formula & space group & method & calculated smallest valence-to-conduction band gap at the same k-point [eV] \\
\hline
Al1 B4 P5 & No. 160 & LAK & 1.740 \\